Computed values

With PBEsol, we obtain for LaZnSi [P6$_3$/mmc] a B$_0$ of 84 GPa. Calculations on K$_2$HgBrCl$_3$ [Cm] with r2SCAN yield a relative permittivity ε$_r$ (electronic contribution, averaged over directions) of 2.989 and a polarization-averaged long-wavelength refractive index of 1.729.